DFT results

Q: What does r2SCAN give for CClO2Sn (C2/m, monoclinic)?
A: The ρ_calc is 3.609 g/cc, the mean nearest-neighbour distance is 1.718 Å, the unit-cell edge length a is 6.071 Å, the lattice constant b is 6.158 Å, the c-axis length is 9.781 Å and the conventional-cell β is 94.03 °.

Q: What does r2SCAN give for AuAg (Fd-3m)?
A: The ρ_calc is 14.56 g/cc, the mean nearest-neighbour distance is 2.908 Å, the unit-cell edge length a is 8.224 Å and the average of the 12 shortest interatomic distances from the Au site is 2.908 Å.

Task: estimate the r2SCAN result for MgSrZn4 (P6/mmm, hexagonal).
Answer: ρ_calc 5.033 g/cc, mean nearest-neighbour distance 2.741 Å, unit-cell edge length a 4.384 Å, c-axis length 7.402 Å and average of the 10 shortest interatomic distances from the Zn site 2.929 Å

Q: What does HSE06 give for CrCdAlF6 (P312)?
A: The ρ_calc is 3.435 g/cc, the mean nearest-neighbour distance is 2.036 Å and the unit-cell edge length a is 5.631 Å.

Q: What does r2SCAN give for Mo3NbRu2 (Amm2, orthorhombic)?
A: The ρ_calc is 10.48 g/cc, the mean nearest-neighbour distance is 2.625 Å, the unit-cell edge length a is 3.109 Å, the lattice constant b is 4.383 Å, the c-axis length is 13.55 Å and the average distance from the Ru site to its first coordination shell is 2.849 Å.

Task: estimate the r2SCAN result for ordered MgZn0.5Cd0.5In (P-4m2, tetragonal).
Answer: ρ_calc 5.426 g/cc, mean nearest-neighbour distance 2.785 Å, mean separation ⟨d⟩ between zinc and its 8 closest neighbors 2.762 Å and mean separation ⟨d⟩ between cadmium and its 8 closest neighbors 2.903 Å

Q: What does HSE06 give for BeCd3S3Te (R3m, rhombohedral)?
A: The ρ_calc is 4.862 g/cc, the mean nearest-neighbour distance is 2.336 Å, the unit-cell edge length a is 8.118 Å, the c-axis length is 10.23 Å and the average of the 4 shortest interatomic distances from the Be site is 2.234 Å.

Task: estimate the r2SCAN result for ordered Na2AgBr0.5Cl2.5 (Cmmm, orthorhombic).
Answer: ρ_calc 3.489 g/cc, mean nearest-neighbour distance 2.793 Å, unit-cell edge length a 5.620 Å, lattice constant b 17.03 Å, c-axis length 5.617 Å and mean separation ⟨d⟩ between chlorine and its 6 closest neighbors 2.814 Å

Task: estimate the r2SCAN result for B2LaN2Sb2Y (P4mm, tetragonal).
Answer: ρ_calc 5.653 g/cc, mean nearest-neighbour distance 1.979 Å, unit-cell edge length a 4.197 Å, c-axis length 8.688 Å and average of the 4 shortest interatomic distances from the Sb site 2.968 Å

Q: What does HSE06 give for Cu4O4PbSr (I-4m2, tetragonal)?
A: The ρ_calc is 6.801 g/cc, the mean nearest-neighbour distance is 1.964 Å, the unit-cell edge length a is 5.518 Å, the c-axis length is 9.832 Å, the mean separation ⟨d⟩ between strontium and its 6 closest neighbors is 2.652 Å and the mean separation ⟨d⟩ between lead and its 6 closest neighbors is 2.676 Å.

Q: What does HSE06 give for Cu4OSe (P-43m, cubic)?
A: The ρ_calc is 5.417 g/cc, the mean nearest-neighbour distance is 1.922 Å, the mean separation ⟨d⟩ between oxygen and its 4 closest neighbors is 1.856 Å and the mean separation ⟨d⟩ between selenium and its 4 closest neighbors is 2.256 Å.

Task: estimate the r2SCAN result for MnNaSe2 (I-4m2, tetragonal).
Answer: ρ_calc 4.125 g/cc, mean nearest-neighbour distance 2.633 Å, unit-cell edge length a 3.771 Å, c-axis length 13.35 Å and average of the 8 shortest interatomic distances from the Na site 3.211 Å

Q: What does r2SCAN give for CN4Ta4V (P3m1, trigonal)?
A: The ρ_calc is 13.33 g/cc, the mean nearest-neighbour distance is 2.187 Å, the unit-cell edge length a is 2.926 Å, the c-axis length is 14.15 Å and the average of the 6 shortest interatomic distances from the V site is 2.143 Å.

Q: What does r2SCAN give for Al5Sn (Cmmm, orthorhombic)?
A: The ρ_calc is 3.942 g/cc, the mean nearest-neighbour distance is 2.815 Å, the unit-cell edge length a is 4.189 Å, the lattice constant b is 12.71 Å, the c-axis length is 4.014 Å and the average of the 12 shortest interatomic distances from the Al site is 2.924 Å.

Task: estimate the r2SCAN+D3(BJ) result for SSeV (P3m1, trigonal).
Answer: ρ_calc 4.757 g/cc, mean nearest-neighbour distance 2.408 Å, unit-cell edge length a 3.247 Å, c-axis length 24.78 Å and average of the 6 shortest interatomic distances from the V site 2.420 Å

Task: estimate the r2SCAN result for Al2Ba2CuZn (P-6m2, hexagonal).
Answer: ρ_calc 4.376 g/cc, mean nearest-neighbour distance 2.884 Å, unit-cell edge length a 4.375 Å, c-axis length 10.48 Å and average of the 3 shortest interatomic distances from the Al site 2.526 Å

Q: What does r2SCAN give for CdGePAs (R3m)?
A: The ρ_calc is 4.920 g/cc, the mean nearest-neighbour distance is 2.391 Å, the unit-cell edge length a is 4.114 Å, the c-axis length is 20.10 Å and the average of the 4 shortest interatomic distances from the Ge site is 2.495 Å.

Task: estimate the HSE06+D3 result for Al3As3S2SeSi3 (P31m, trigonal).
Answer: ρ_calc 3.162 g/cc, mean nearest-neighbour distance 2.350 Å, unit-cell edge length a 6.327 Å, c-axis length 8.075 Å, mean separation ⟨d⟩ between sulfur and its 3 closest neighbors 2.306 Å and mean separation ⟨d⟩ between selenium and its 3 closest neighbors 2.431 Å

Q: What does r2SCAN give for ordered NiSn0.5Ge1.5 (Pn-3m, cubic)?
A: The ρ_calc is 7.588 g/cc, the mean nearest-neighbour distance is 2.527 Å, the unit-cell edge length a is 5.835 Å, the mean separation ⟨d⟩ between tin and its 4 closest neighbors is 2.527 Å and the mean separation ⟨d⟩ between germanium and its 4 closest neighbors is 2.527 Å.

Q: What does r2SCAN give for Cu2Mg3Rh (P4/mmm, tetragonal)?
A: The ρ_calc is 5.569 g/cc, the mean nearest-neighbour distance is 2.686 Å, the unit-cell edge length a is 3.126 Å, the c-axis length is 9.244 Å and the average of the 14 shortest interatomic distances from the Cu site is 2.885 Å.

Q: What does r2SCAN give for LaNi4Si (Cmmm, orthorhombic)?
A: The ρ_calc is 7.866 g/cc, the mean nearest-neighbour distance is 2.463 Å, the unit-cell edge length a is 5.214 Å, the lattice constant b is 8.228 Å, the c-axis length is 3.954 Å and the average of the 8 shortest interatomic distances from the Si site is 2.399 Å.

Q: What does r2SCAN give for CSc2SiTi (P4/mmm, tetragonal)?
A: The ρ_calc is 3.675 g/cc, the mean nearest-neighbour distance is 2.316 Å, the unit-cell edge length a is 4.395 Å, the c-axis length is 4.160 Å and the average of the 12 shortest interatomic distances from the Si site is 3.053 Å.

Q: What does r2SCAN+rVV10 give for S2Se4TiZr2 (P3m1, trigonal)?
A: The ρ_calc is 4.786 g/cc, the mean nearest-neighbour distance is 2.591 Å, the unit-cell edge length a is 3.675 Å, the c-axis length is 18.10 Å and the average of the 6 shortest interatomic distances from the Ti site is 2.533 Å.

Q: What does r2SCAN give for ordered CsK0.25Rb0.75Te (P-43m, cubic)?
A: The ρ_calc is 3.325 g/cc, the mean nearest-neighbour distance is 3.773 Å, the unit-cell edge length a is 8.742 Å, the mean separation ⟨d⟩ between rubidium and its 4 closest neighbors is 3.797 Å and the mean separation ⟨d⟩ between potassium and its 4 closest neighbors is 3.749 Å.